First-principles data

- hexagonal GaInY$_{2}$O$_{6}$ [P$\bar{6}$m2, hexagonal], (0001) plane strained biaxially by +2%, remaining dimensions unchanged: DFT (PBEsol) hole effective mass (harmonic mean over directions) 1.129 m_0, energy difference ΔE with respect to the unstrained lattice 10.77 meV/atom, mean in-plane normal stress in the tension-positive convention 6.567 GPa
- cubic perovskite CaSnO3 [Pm-3m]: DFT (PBE) (remark: doubtful) hole effective mass (harmonic mean over directions) 1.031 m_0
- 2H-SiC [P6$_{3}$mc, hexagonal], uniaxial strain ∥ [0001]: -1.5%, transverse dimensions constant: r2SCAN meta-GGA hole effective mass (harmonic mean over directions) 0.601 m_0, energy difference ΔE with respect to the unstrained lattice 4.329 meV/atom, uniaxial tensile stress (negative in compression) -8.926 GPa [lab value: unstrained SiC (phase not stated): hole mass 1 m_e]
- orthorhombic SnHf$_{2}$SiO$_{8}$ [Cmm2, orthorhombic]: DFT (PBE) hole effective mass (harmonic mean over directions) 2.036 m_0